DFT (r2SCAN) gives In₂O₃ (cubic, Ia-3) with a substitutional Se content of 9.5×10²⁰/cm³ (3.12% of In lattice sites) (periodic array of neutral dopants, site beside 6 O, at the undoped r2SCAN lattice, site symmetry 1) (remark: not checked against measurements; another form is close in energy, and other methods may prefer it) a linear lattice strain per dopant density of 2.03 Å³ and a computed change in the band gap from the dopants' lattice strain alone of -0.033 eV.